DFT results

formula  theory  remark  substitution energy of B for Ni (B referenced to gas-phase BH₃ minus 3/2 H₂, Ni to ferromagnetic bulk Ni) [eV]  energy of the impurity at this site relative to the same kind of site 4.2 Å deep (negative means more stable here) [eV]
B_Ni defect 0.2 Å beneath the Al/Ni-terminated (110) surface of NiAl  r²SCAN+rVV10 on rescaled rev-vdW-DF2 geometries  the same calculation in rev-vdW-DF2 missed its lab check on pure metals  1.18  -0.63